Computed values

Task: estimate the r2SCAN meta-GGA result for Mn migration by the vacancy mechanism in RuSi [Pm-3m] (on Si's site, paired with a vacancy of Si) (remark: not checked against measurements; activation energies built on it missed their lab check).
Answer: migration barrier in all three dimensions 3.14 eV and peak energy of the highest impurity–vacancy exchange step, measured from the most strongly bound impurity–vacancy pair 3.14 eV

Q: What does r2SCAN+rVV10 give for one Ne atom in SnO2 in non-crystalline form (at one cell's lowest site, centred 1.49 Å from the nearest atom of the undisturbed glass, closest contact Ne to O 2.38 Å, at rest) (remark: a learned potential made the glass; bonds of the glass change)?
A: The guest harm. vib. freq. (highest, glass fixed) is 290 1/cm, the 2nd highest harmonic vibrational wavenumber of the guest in the rigid glass is 170 1/cm and the 3rd highest guest harmonic frequency in the frozen-host approximation is 120 1/cm.